Hf<sub>4</sub>AlN<sub>3</sub> (P6<sub>3</sub>/mmc, hexagonal)
functional: PET-MAD-S 1.6 (machine-learned potential)
cell volume per atom: 13.6 Å³/atom